First-principles data

## W5Zr4Ta (P4/mmm)
PET-MAD-S 1.6 (machine-learned potential) results
G_Hill: 28.84 GPa
polycrystalline Young's modulus (Hill): 80.85 GPa
C11: 166.9 GPa
C12: 148.6 GPa
C13: 98.90 GPa
C33: 208.6 GPa